DFT results

formula & system & method & remark & result \\
\hline
HfCp2Me2 adsorbed on TiN(111), with a full layer of O in the places of the next N & molecular adsorption, coverage 1.08 nm⁻² & r2SCAN+rVV10 & an idealized termination; a bond of the surface opens & net atoms-in-molecules (Bader) charge on the adsorbate 0.26 e; ΔΦ_ads -2.55 eV \\
N on O's site in amorphous InGaZnO4 & at an O site originally bonded to Ga at 1.88 Å, Zn at 2.06 Å, Ga at 2.15 Å, In at 2.18 Å, Fermi level at the conduction band minimum, against ½N2 and ½O2 & HSE06 (relaxed in HSE06) & a learned potential made the glass; not checked against measurements, and a related check on crystals missed; one site in one model; may include the glass's own relaxation; includes a lasting rearrangement of the glass & defect formation energy, q = +1 5.62 eV \\
V_O at the 180° domain wall parallel to (010) in the polar orthorhombic Pca2₁ phase of HfO2 & Pbca-type wall (tetragonal X2⁻ mode changes sign, polar layers in register), net charge 0, defect at fractional position (0.25, 0.75, 0.25) of the nonpolar parent, O site with CN = 3, wall area 106 Å² per defect, wall migration by the shift-across path (O crosses the cation plane) & PBEsol on r2SCAN+rVV10 geometries & not checked against measurements & easier-direction activation barrier for a domain-wall step across the defect 1.250 eV; barrier to the wall stepping through the defect in the less favourable direction 1.308 eV; largest overall uphill energy for the domain wall to get past the defect, easier of the two directions 1.522 eV; ΔE_barrier for the DW to pass the defect, overall, harder direction 1.535 eV; energy barrier for moving the defect-free domain wall over the same wall area 1.488 eV \\
gas-phase dissociation CpH → Cp + H & parent molecule: cyclopentadiene & CCSD(T)//ωB97X-D3(BJ) & not checked against measurements & bond dissociation energy at 0 K 3.48 eV \\
clean W(110) compared with amorphous SiO2 with an OH density of 4.1 nm⁻² & initial uptake of tetrakis(ethylmethylamido)hafnium after the inhibitor acetylacetone (enol) (100 Pa; a full layer wherever it stays), precursor pressure at the surface 10 Pa & transition-state theory on r2SCAN+rVV10 (no better than guessing on published processes) & this method missed its lab check on sticking probabilities; first steps on ideal surfaces, not a film's selectivity; one patch of a glass that a learned potential made; the slab has a lower form; this approach missed its lab check on selectivity; uptake on SiO2 may be too high & decadic logarithm of the uptake rate ratio r(W(110))/r(SiO2) at 150 °C -23.7; decadic logarithm of the uptake rate ratio r(W(110))/r(SiO2) at 250 °C -21.4; decadic logarithm of the uptake rate ratio r(W(110))/r(SiO2) at 350 °C -19.7 \\
NH2NH adsorbed on Mo(110) precovered with 1.7 (CH3)3CN per nm² & 1.75 nm² cell & r2SCAN+rVV10//rev-vdW-DF2 & the same calculation in rev-vdW-DF2 missed its lab check on clean surfaces & formation energy w.r.t. NH3(g) + H2(g) -0.28 eV \\
p(2×2) asymmetric-dimer reconstruction of clean Si(100) & surface Si atom (bonded to 3 Si, and to N of the adsorbate; 0.4 Å below the adsorbate-free surface's top heavy atom) beside intact adsorbed HNMe2, at a coverage of 0.85/nm² & PBEsol ΔSCF on r2SCAN+rVV10 geometries & - & Si 2p3/2 core-electron binding energy (CEBE) from the adsorbate-free substrate's vacuum level on a scale anchored to one measured line 105.01 eV; Si 2p3/2 chemical shift referenced to the substrate's own Si 2p3/2 line 0.67 eV \\
α-cristobalite SiO2(101) slab with single (Q3) silanols at a coverage of 4.9 nm⁻² & O atom (in CH3O3S; bonded to S; accepting 2 H bonds from O) of the adsorbed product of the step OH* + MeSO3H → O3SMe* + H2O, at a coverage of 0.61/nm² & HSE06 ΔSCF on r2SCAN+rVV10 geometries & its lab check passed, but had no case like this; the product may have lower forms & O 1s core-electron binding energy (CEBE) from the adsorbate-free substrate's vacuum level on a scale anchored to one measured line 538.38 eV; O 1s chemical shift referenced to the substrate's own O 1s line 0.43 eV \\
B4 ZnO & zinc vacancy, charge -1, spin 1/2, about Cs symmetry, nucleus: Zn with 4 O at 1.96 to 1.99 Å, 3.55 Å from the atom with the most spin, mean of 2 alike & HSE06 & the isotropic part lacks core polarization & principal component of A(⁶⁷Zn) with the smallest absolute value -0.86 MHz; ⁶⁷Zn principal hyperfine coupling constant (intermediate in magnitude) -1.06 MHz; principal component of A(⁶⁷Zn) with the largest absolute value -1.12 MHz \\
nitrogen substituting for oxygen in amorphous indium gallium zinc oxide (In:Ga:Zn = 1:1:2) & O site, original bond lengths Ga–O 1.90 Å, Zn–O 2.08 and 2.25 Å, In–O 2.09 Å, EF at the CBM, referenced to ½N2 and ½O2 & HISS & a learned potential made the glass; not checked against measurements, and a related check on crystals missed; a single hole may be bound too weakly; one site in one model & defect formation energy, q = 0 4.90 eV \\
the reaction CH3C(CH3)NC(CH3)(O)O* → CH3C(CH3)N* + CH3C(O)O* on Cu(111) & - & rev-vdW-DF2 & this method missed its lab check & reaction barrier measured from the adsorbed reactant 0.24 eV \\
[Ta(H2PO4)2(OH)3(H2O)] (solvent: water) & octahedral, singlet, ligand bound by 2 phosphoryl O, protonated at phosphoryl O ×4; ligand, in any protonation state: phosphate & ωB97M-V/SMD//B3LYP-D4 with no outer waters & - & highest occupied MO energy -10.957 eV; E_LUMO (possibly a diffuse state) 0.580 eV; ΔE_solv (continuum model) -178.3 kJ mol⁻¹; molecular electric dipole moment 11.73 D \\